the reaction Ti(N(CH3)2)2* → Ti(N(CH3)2)* + N(CH3)2* on Si/Ti-terminated C54-TiSi2(131) (axes a < b < c) was studied in RPBE//rev-vdW-DF2 (remark: this method puts whole depositions too far uphill), where its ΔE of reaction with adsorbates at infinite separation equals 0.95 eV.
Within rev-vdW-DF2//r2SCAN+rVV10, the reaction HCl(g) → HCl(surface, split or whole) on (0001)-oriented α-quartz SiO2 taken from a bare surface of siloxane bridges to a loading of 4.9 adsorbed HCl per nm² (1.44 nm² cell) (remark: not checked against measurements; a rebuilt layer, which a real surface needn't reach) is found to have a mean energy of reaction for building up this coverage from zero of -0.77 eV and a mean energy of reaction for raising the coverage from 3.5 per nm² to this value of -0.80 eV.